Calculated properties

Ag₃AuBa₃ (C2/m) by SevenNet-0 (machine-learned potential) -> ΔH_f -0.45 eV atom⁻¹
ordered Zn₁.₅Hg₀.₅GeTe₄ (C2) by MS0 (remark: doubtful: it includes the strain energy of another functional's geometry) -> ΔH_f -0.21 eV atom⁻¹
GaNi₃Mn (C2/c) by PBEsol -> ΔH_f -0.24 eV atom⁻¹
CsI₂Br (Pnma) by TM (remark: doubtful: it includes the strain energy of another functional's geometry) -> ΔH_f -1.19 eV atom⁻¹